Calculated properties

crystal, theory, energy relative to the C2221 structure [meV/atom]
rutile-type silicon dioxide, PBE, 192.9